Computed values

HSE run on Rb2AgCoO4 [Amm2, #38] finished: sizes of the largest moments within atomic spheres (Co) = 1.71 μB